First-principles data

1. InGaS2 (P-6m2): PET-OMAD-S+D3(BJ) (machine-learned potential) formation enthalpy -0.64 eV/atom
2. InGaPSb (Pmm2): SCAN (remark: doubtful: it includes the strain energy of another functional's geometry) formation enthalpy -0.19 eV/atom
3. InGaAl₂Se₆ (Cm): DFT-LDA formation enthalpy -0.60 eV/atom
4. BaZrTe₃ (P6₃/mmc): DFT (PBE) formation enthalpy -1.17 eV/atom